Calculated properties

MoS3 (Pnma)
functional: M06-2X
calculated bandgap: 3.71 eV

Cd4HgZnTe6 (No. 156), +3% uniaxial strain along [0001], other dimensions held
functional: B3LYP
calculated bandgap: 1.23 eV

C2H6N10S2 (No. 2), at 4.5 GPa
functional: DD-PBE0
calculated bandgap: 3.63 eV

TaRhNi4 (No. 216), -2% biaxial strain in the (111) plane
functional: hybrid DFT (HSE06)
calculated bandgap: 0.00 eV

PtIn2GeO6 (R3), +3.6% uniaxial strain along [0001], other dimensions held
functional: hybrid DFT (HSE06)
calculated bandgap: 0.00 eV

Hg3SSe2 (No. 156)
functional: hybrid DFT (HSE06)
calculated bandgap: 0.00 eV

Sn2H2Cl4 (P21/c)
functional: PBE0-1/3
calculated bandgap: 5.78 eV

C2H8Cl2N4Te2Zn (No. 2)
functional: DFT (PBEsol)
calculated bandgap: 2.71 eV